DFT results

[r2SCAN] TiTa₄Mo in C2/m: ħω_p = 5.85 eV, rms Fermi velocity ⟨v_F²⟩^(1/2) = 4.41 ×10⁵ m/s, electrical resistivity times electron MFP = 6.68 ×10⁻¹⁶ Ω m², minimum plasma energy ħω_p = 4.89 eV, largest principal plasma frequency = 6.85 eV, product of resistivity and electron mean free path along the most favourable axis = 4.82 ×10⁻¹⁶ Ω m²
[r2SCAN] Ba2Pt4SnGe3 in P-4m2: ħω_p = 4.34 eV, rms Fermi velocity ⟨v_F²⟩^(1/2) = 5.81 ×10⁵ m/s, electrical resistivity times electron MFP = 15.9 ×10⁻¹⁶ Ω m², minimum plasma energy ħω_p = 2.91 eV, largest principal plasma frequency = 4.90 eV, product of resistivity and electron mean free path along the most favourable axis = 12.2 ×10⁻¹⁶ Ω m²